Within r²SCAN+rVV10, SrSnTe2 (No. 166) is found to have an electron effective mass m* of 0.29 m₀.

Cs3NaBe2F8 (No. 164) was studied in r2SCAN, where its effective mass of electrons in the (001) plane equals 0.49 m₀ and its me* along c equals 0.51 m₀.

Ni6PdPt5 (No. 71) was studied in r2SCAN, where its N(EF) including spin-orbit coupling equals 1.09 per eV per atom.

AgBi2Se3F (No. 11) was studied in r²SCAN shifted to the HSE06 gap, where its calculated absorption onset energy minus bandgap equals 0.45 eV, its threshold energy for direct absorption of 10 per micrometer equals 1.81 eV, its direct absorption coefficient at 589 nm equals 31 per μm and its ideal PCE at 0.5 μm absorber thickness (direct transitions only) equals 21.2 %.